α-cristobalite SiO₂(101) slab bearing 4.9 single silanols (≡Si-OH) per square nanometer of surface, band of the O-H stretch of hydrogen-bonded OH bonded to Si (one mode per cell) at the reacting site before the step O-HfCl3* + iPrOH → O-HfCl2(OiPr)* + HCl (earlier: HfCl4 binds at O-H and loses Cl as HCl), 1.6 nm² supercell; r2SCAN+rVV10 (remark: such values missed their lab check in r2SCAN+rVV10); harmonic wavenumber 3634 cm^-1; harmonic frequency ω of the deuterated analog (D for H) 2647 cm^-1